{"compound": "Mg2PbXe", "space_group": "R-3m", "method": "HSE06 with spin-orbit coupling", "SOC-induced band gap narrowing (HSE06) [eV]": 0.41}